Simulation summary

| formula | symmetry | functional | result |
|---|---|---|---|
| Ag2BiTeI3 | Pm | r²SCAN+rVV10 | volume 35 Å³ per atom |
| CaHgSi | P63/mmc | r²SCAN+rVV10 | shear modulus 39 GPa; Young's modulus 96 GPa |